Simulation summary

When cesium lanthanum indium iodide (CsLaIn2I6) in R3 (-0.8% biaxial strain in the (0001) plane) is calculated with DFT-HSE06, the calculated smallest direct gap is 3.017 eV.

We ran MACE-MPA-0+D3(BJ) (machine-learned potential) on orthorhombic bismuth metasilicate in Cmc21 and found that its volume per atom is 14.1 A^3/atom.

As measured, unstrained CdS (hexagonal, P63mc) has a band gap of 2.42 eV. When NaCl-type cadmium sulfide (+1% biaxial strain in the (001) plane) is calculated with GW (G0W0 from HSE06), the calculated VBM–CBM gap is 1.29 eV.

When Mg7S2Se3Te2 in R3m is calculated with AM05, the hole eff. mass (directional harmonic avg.) is 0.498 m₀.

We ran HISS on chromium(III) fluoride in R-3c and found that its net magnetic moment μ is 0.75 μB/atom.

When BaTiMnP2O in Pmmm is calculated with DFT-HSE06, the net magnetic moment μ is 0.79 μB/atom.

When Cs2ThBr5I in I4mm (+0.8% uniaxial strain along [100]) is calculated with PET-MAD-S 1.6 (machine-learned potential), the volume per atom is 41.5 A^3/atom.

When Na3TeF in Pm-3m (at 6 GPa) is calculated with r2SCAN+D4, the volume per atom is 17.7 A^3/atom.

We ran rVV10 on germanium ditelluride in P63mc and found that its volume per atom is 29.4 A^3/atom.

When titanium gallium phosphide (Ti2GaP) in R-3m is calculated with DFT-r2SCAN, the product of resistivity and electron mean free path in the ab plane is 23.07 10⁻¹⁶ Ω m² and the (ρλ)_c is 20.19 10⁻¹⁶ Ω m².

When Zr3Pd4Bi3As in I222 is calculated with DFT-PBEsol, the hole eff. mass (directional harmonic avg.) is 0.456 m₀, the isotropic shear modulus μ (Hill approximation) is 38.12 GPa, the isotropic Young's modulus in the Voigt–Reuss–Hill (VRH) scheme is 102.1 GPa, the highest zone-center phonon frequency of the computed cell is 215.8 cm-1, the enthalpy of mixing ΔH_mix from the I-42m end members Zr3Pd4As4 and Zr3Pd4Bi4 is 28.52 meV per atom and the VRH Poisson's ratio is 0.340.

We ran DFT-r2SCAN on ordered Mg0.5Zn0.5S in Pna21 (+1% biaxial strain in the (001) plane) and found that its length of lattice vector a is 6.843 angstrom, its lattice constant b is 7.920 angstrom, its cell length c is 6.312 angstrom, its density ρ is 2.986 g cm⁻³, its mean nearest-neighbour distance is 2.375 angstrom and its shortest Mg nearest-neighbour distance is 2.450 angstrom.